We ran r2SCAN on NO3Cl (P21, No. 4) and found that its Vzz(Cl) is 60.59 10²¹ V/m², its field-gradient asymmetry (Vxx − Vyy)/Vzz at the Cl nucleus is 0.07, its ³⁵Cl NQR frequency is 59.89 MHz and its ³⁵Cl nuclear quadrupole coupling constant is 119.69 MHz.
We ran LDA on rubidium cadmium titanium oxide (Rb2CdTiO4) (I-4, No. 82) and found that its cell volume per atom is 17.3 Å3/atom.
We ran PBEsol on actinium rhodium carbide (AcRhC) (P42/mmc, No. 131) and found that its ρ(300 K) is 15.9 uOhm cm.
We ran r2SCAN on TaHS (P-3m1, No. 164) and found that its density ρ is 8.57 g/cm3, its signed distance to the hull of all other phases (positive above) is 86 meV atom⁻¹, its cohesive energy of the solid is 5.08 eV per atom and its DOS at EF is 0.17 per eV per atom.
We ran r2SCAN+rVV10 on NbSe2Br2 (C2/m, No. 12) and found that its m*_DOS,e is 5.07 mₑ, its minimum directional electron effective mass is 0.33 mₑ, its electron effective mass in the heaviest direction is 6.61 mₑ, its energy separation to the next conduction band at the CBM is 0.85 eV, its valence-band DOS effective mass is 3.41 mₑ and its effective hole mass mh* along the direction of smallest mass is 0.93 mₑ.
We ran r2SCAN on lanthanum thorium phosphide (La3Th5P8) (R-3m, No. 166) and found that its density ρ is 7.25 g/cm3, its signed distance to the hull of all other phases (positive above) is 4 meV atom⁻¹, its cohesive energy of the solid is 6.07 eV per atom and its DOS at EF is 0.36 per eV per atom.
When ZrMo3Tc4 intermetallic (Im-3m, No. 229) is calculated with r2SCAN, the density ρ is 10.28 g/cm3, the signed distance to the hull of all other phases (positive above) is 66 meV atom⁻¹, the cohesive energy of the solid is 6.04 eV per atom and the DOS at EF is 0.78 per eV per atom.
When lithium calcium hydride (LiCaH3) (Pm-3m, No. 221) is calculated with evGW0 from PBE, the minimum direct band gap (evGW0) is 5.13 eV.